At the r²SCAN level, an added Na atom in a-Al$_{2}$O$_{3}$ (charge state +1, averaged over the lowest-energy site in each cell) (remark: this method missed its lab check; a learned potential made the glass) shows a first-neighbour distance of the Na atom of 2.25 angstrom.

According to r²SCAN, an O atom (bonded to 1 In, 1 Ga and 1 Zn; 3.62 Å from the defect) at an O vacancy holding two H (charge 0; as two H on metals; the missing O was bonded to 2 In and 2 Zn; nearest metals Zn at 2.1 Å, In at 2.2 Å, Zn at 2.6 Å, In at 3.2 Å and Ga at 3.4 Å) in underdense amorphous InGaZnO$_{4}$ of density 5.24 g/cm³ (remark: such values missed their lab check; a learned potential made the glass; includes a lasting rearrangement of the glass) has a ¹⁷O quadrupolar coupling constant C_Q of 5.76 MHz and a η$_{Q}$ of 0.34.

According to RPBE ΔSCF on r2SCAN+rVV10 geometries, a surface Si atom (bonded to 2 Si and 4 Ti, and to Si of the adsorbate; 0.1 Å below the adsorbate-free surface's top heavy atom) beside reacted trisilylamine (split into H8NSi3 (on Si and Ti) and H (on Si and Ti)) on clean C54-TiSi$_{2}$(001) (coverage 0.64 × 10¹⁴ cm⁻²) (remark: its lab check passed, but had no case like this; the thin slab distorts; the surface is metastable, as it has a lower form; other products may be lower) has a BE(Si 2p3/2) relative to the Fermi edge with single-line experimental calibration of 99.22 eV and a XPS chemical shift of Si 2p3/2 from the substrate component of 0.14 eV.

According to HSE06 (partly with r2SCAN force constants) + T-matrix and Boltzmann transport, a P-on-Hf substitution in monoclinic hafnium(IV) oxide (orientationally averaged, 1×10²⁰ cm⁻³ defects in the -1 charge state, P displaced from the lattice site on relaxation, without phonon–carrier scattering) (remark: the same calculation in r2SCAN missed its lab check on dopants that give free carriers; the defect's scattering is probably a little low; the host's anharmonic force constants fit less well than usual) has a lattice thermal conductivity at 300 K with a boundary scattering length of 20 nm of 4.66 W m-1 K-1, a lattice thermal conductivity at 300 K with a boundary scattering length of 100 nm of 7.01 W m-1 K-1 and a lattice thermal conductivity at 300 K with a boundary scattering length of 1000 nm of 9.71 W m-1 K-1.

At the r²SCAN level, the P-4m2 phase of Si$_{3}$Ge with aluminum substituted for 2.08% of its silicon atoms (7.5×10²⁰ dopants per cm³) (ordered alloy, periodic array of neutral dopants, site beside 2 Si and 2 Ge, at the undoped r2SCAN lattice, site symmetry mm2) (remark: not checked against measurements; another form is close in energy, and other methods may prefer it) shows a relative change in lattice parameter c on relaxing the cell of 0.176 %, a strain normal to the c axis if the cell were allowed to relax of 0.098 %, a relative change in lattice parameter per unit dopant concentration of 1.64 Å^3 and a calculated bandgap shift caused solely by the dopants' lattice strain of 0.004 eV.

At the RPBE + transition-state theory with r2SCAN vibrations level, Al-Hf divacancy in Al3Hf (I4/mmm) (D022 structure) (remark: the same calculation in r2SCAN missed its lab check on diffusion in compounds) shows a lg D of the defect itself, ⊥ c, 300 °C, D in cm² s⁻¹ of -13.8.

At the r2SCAN with semicore states level, an O atom (bonded to 1 Ga and 3 Zn at 1.87 to 2.21 Å) in a-In–Ga–Zn–O with cation ratio In:Ga:Zn = 1:1:2 (melt-quench model no. 3, without defects) (remark: such values missed their lab check; a learned potential made the glass) shows a ¹⁷O quadrupolar coupling constant C_Q of -4.57 MHz.

According to B2GP-PLYP-D3(BJ)//ωB97X-D3(BJ), the gas-phase dissociative electron attachment e⁻ + BCl2(PH3) → BCl(PH3) + Cl⁻ (remark: not checked against measurements; a ground state's spin is unsure; a ligand is only loosely held, with no true bond) has a minimum energy thermochemically required for the reaction at 0 K of 0.84 eV.

At the RPBE on rescaled r2SCAN geometries level, a self-supporting film (orientation (111), thickness 0.44 nm) of elemental rhodium (Fm$\bar{3}$m, no. 225) (2-layer slab) (remark: the relaxation wasn't fully converged) shows a largest local magnetic moment on any atom of 0.00 μB.

According to PBEsol ΔSCF on r2SCAN+rVV10 geometries, a surface O atom (bonded to H and 3 Ti; level with the adsorbate-free surface's top heavy atom) beside adsorbed atomic H on TiN(111), with a full layer of O in the places of the next N, and H on one O in three (coverage 1.08 per nm²) (remark: its lab check passed, but had no case like this; an idealized termination; at best metastable, as a reacted form is lower) has a BE(O 1s) relative to the Fermi edge with single-line experimental calibration of 532.84 eV.

According to binary-encounter-Bethe (BEB) theory on Hartree-Fock orbitals with an ωB97M-V threshold, gaseous Hf(OMe)2 (name: dimethoxohafnium) (remark: not checked against measurements; Hartree-Fock's electronic state may differ from DFT's) has a peak total electron-impact ionisation cross-section of 13.6 Å² and an electron energy at which the ionization cross section peaks of 73 eV.

At the r²SCAN level, ZnO (space group P6_3mc) doped with 5.9×10²⁰ cm⁻³ of Se replacing 1.39% of the O atoms (periodically repeated neutral dopants, lattice constants fixed at the undoped r2SCAN values, no SOC) (remark: not checked against measurements) shows a doped-to-undoped conduction band velocity ratio at the filling level for one electron per dopant, corrected for supercell band folding of 1, a Bloch character of the unfolded conduction band at the filling level for one electron per dopant atom of 97 %, a contribution of selenium orbitals to the conduction band at the hypothetical Fermi surface for one electron per dopant of 1.0 % and a projection of the pristine host conduction band onto the atom the dopant replaces, at the Fermi energy assuming one electron per dopant of 0.8 %.